Computed values

According to transition-state theory on CCSD(T)//PBE0-D3(BJ), the gas-phase reaction Sr(NEt2)2 → SrH(NEt2) + EtN=CHMe (remark: not checked against measurements; the saddle lies below the separated products) has a lg(k∞/s⁻¹) at T = 200 °C of 2.3.